Calculated properties

interstitial C defect in the near-interface region of a SiO₂/4H-SiC(11̄00) stack, 5.1 Å deep in a-SiO₂ from interface 2, coordination 1 O + 1 Si (q = +2), 1 O + 2 Si (q = -2); HISS (remark: one site in one model; includes a wider rearrangement of the stack; the defect moves or rebonds away from this site; not converged with the cell's size; the same calculation in HSE06 missed its lab check); transition level above valence band of 4H-SiC (+2/0) 1.42 eV